DFT results

When Mn3P (I-4) (-1.6% uniaxial strain along [001]) is calculated with r2SCAN meta-GGA, the magnetization M is 2.3 Bohr magnetons per atom.
When BaBe2ZnB2O6F2 (P-3) (at 2 GPa) is calculated with HSE06 hybrid DFT (remark: doubtful), the hole effective mass (harmonic mean over directions) is 1.937 m_e.
We ran MACE-MPA-0 (machine-learned potential) on FeScO₃ (R-3c, No. 167) (remark: without LO-TO splitting) and found that its highest Γ-point phonon frequency is 564 1/cm.
When Hf4Ru5In (P4/mmm) is calculated with HSE06 hybrid DFT, the atomic volume is 17 Å³/atom.
We ran PBEsol+DMFT on KTiTe2 (R3m) (on the lattice of KZrTe2) and found that its largest screened d-shell local moment in the paramagnetic phase is 0.791 Bohr magnetons, its largest unscreened (instantaneous) d-shell local moment is 1.664 Bohr magnetons and its m*/m_band is 1.838.
When RuTa₂Ge₂ (P4/mbm, No. 127) (lattice parameters set to Hf₂RuGe₂ values) is calculated with r2SCAN meta-GGA, the elastic stiffness coefficient c33 is 209.2 GPa, the elastic stiffness coefficient c44 is 74.87 GPa, the Poisson's ratio (Hill) is 0.275, the polycrystalline longitudinal sound velocity is 4.609 km s⁻¹, the transverse wave speed c_T in a polycrystalline solid is 2.569 km s⁻¹ and the elastic Debye temperature θ_D is 331.2 K.
When HfNbCoGe2 (C2/m) (+2% biaxial strain in the (001) plane) is calculated with r2SCAN meta-GGA, the a-axis length is 9.663 angstrom, the length of lattice vector b is 4.008 angstrom, the cell parameter along the c axis is 9.375 angstrom, the D_calc is 9.900 g/cm3, the average nearest-neighbor distance ⟨d_NN⟩ is 2.465 angstrom and the shortest Ge nearest-neighbour distance is 2.296 angstrom.
We ran r2SCAN+SOC on Si₅Ge₆C (Pm, No. 6) (at 6 GPa) and found that its atomic volume is 19 Å³/atom.
When Al₈Ru₂Ni₃Rh₃ (P4/mmm, No. 123) (biaxially strained by +1% in the (001) plane, cell otherwise fixed) is calculated with r2SCAN meta-GGA, the average nearest-neighbor distance ⟨d_NN⟩ is 2.558 angstrom, the shortest Ni nearest-neighbour distance is 2.551 angstrom and the longest Ni–neighbour distance in the first coordination sphere is 2.559 angstrom.
We ran HSE03 on ZrHf₄S₈Te₂ (P3m1, No. 156) and found that its calculated E_g is 0.0 eV.
We ran vdW-DF3-opt1 on BiNa₂Cs (R3m, No. 160) and found that its calculated E_g is 0.0 eV.
We ran HSE06 hybrid DFT on Li₂RbBrCl₂ (Immm, No. 71) and found that its a-axis length is 4.236 angstrom, its length of lattice vector b is 5.404 angstrom, its cell parameter along the c axis is 13.02 angstrom, its D_calc is 2.787 g/cm3, its average nearest-neighbor distance ⟨d_NN⟩ is 2.613 angstrom and its shortest Rb nearest-neighbour distance is 3.433 angstrom.
We ran r2SCAN meta-GGA on HfCo3Si4 (Pm) (remark: doubtful: it includes the strain energy of another functional's geometry) and found that its formation energy is -0.3 eV per atom.
When Ta8Sn (I4/mmm) is calculated with OFR2, the electronic density of states near the Fermi level (within about 0.2 eV) is 1.017 states/eV per atom.
We ran r2SCAN+rVV10 on super-tetragonal bismuth ferrite (under uniaxial strain of +2.4% in the [110] direction) and found that its strain averaged over the two transverse directions is -0.880 %.
We ran WC on AlFe₆Ge (P-6m2, No. 187) (alternating spin-up and spin-down (0001) planes) and found that its magnetization M is 0.0 Bohr magnetons per atom.